Calculated properties

formula  space group  system  functional  DOS near EF (about ±0.2 eV) [states/eV per atom]
LaRhAl2  -  (001) film, about 11 Å thick (on the ordered crystal's own axes), with Sn for the outermost Al  r2SCAN  0.655
V3SiC  Cmcm  (110) surface, 11.5 Å film  r²SCAN+rVV10  0.667